First-principles data

RPBE gives grain boundary diffusion of Ti in bcc Mo along the Σ5(310)[001] symmetric tilt boundary (remark: the same calculation in r2SCAN missed its lab check) an energy of the segregated solute minus that at its most stable site in bulk Mo of 0.06 eV.